With r2SCAN shifted to the HSE06 gap, we obtain for the actinium zinc tantalum oxide AcZnTaO5 (space group C2/c, #15) a direct absorption edge (α = 1 μm⁻¹) of 5.46 eV, a calculated absorption onset relative to the band gap of 0.29 eV, a direct absorption edge (α = 10 μm⁻¹) of 5.78 eV, a linear absorption coefficient (direct transitions, 589 nm) of 0.00 per μm and an ideal solar cell efficiency for a 0.5 μm thick absorber with direct absorption only of 0.0 %. Calculations on intermetallic Ta6Mo2Rh (space group C2/m, #12) with r2SCAN meta-GGA yield an electric field gradient (EFG) V_zz at molybdenum nuclei of -4.76 ×10²¹ V/m², a molybdenum electric field gradient (EFG) asymmetry parameter of 0.21, a Mo NQCC (absolute value) of 2.53 MHz, a highest pure quadrupole resonance frequency of molybdenum of 0.754 MHz, an electric field gradient (EFG) V_zz at rhodium nuclei of 3.48 ×10²¹ V/m² and a rhodium electric field gradient (EFG) asymmetry parameter of 0.20. With r2SCAN meta-GGA, we obtain for Fr3LiPb4 (space group Cmcm) an average partial charge on francium by Bader partitioning of 0.67 e, an average partial charge on lithium by Bader partitioning of 0.87 e and an average partial charge on lead by Bader partitioning of -0.72 e. Calculations on LaRh5SnP2 (space group P4/mmm) with r2SCAN meta-GGA yield a ħω_p of 3.96 eV, a root-mean-square Fermi velocity of 5.27 ×10⁵ m/s, an electrical resistivity times electron MFP of 17.2 ×10⁻¹⁶ Ω m², a lowest plasma frequency ω_p of 3.31 eV, a plasma frequency along the direction where it is highest of 5.02 eV and an electrical resistivity times electron mean free path (ρ·λ) for transport along the best axis of 11.5 ×10⁻¹⁶ Ω m².